Computed values

r2SCAN run on Pd₃Fe₅Cr₂ [P2/m], [001], [010] shear strain component = +3.38% finished: shearing stress (τ) = 2.410 GPa